Simulation summary

According to LAK on r²SCAN geometries, an In atom (bonded to 4 O; 2.18 Å from the defect) at an O vacancy (charge 0; the missing O was bonded to 1 In, 1 Ga and 1 Zn; nearest metals Ga at 1.4 Å, Zn at 1.8 Å, In at 2.2 Å, Zn at 3.0 Å and In at 3.5 Å) in amorphous InGaZnO4 of low density (5.24 g/cm³) (remark: such values missed their lab check, which had only other elements; a learned potential made the glass) has a ¹¹⁵In quadrupolar coupling constant C_Q of 277 MHz.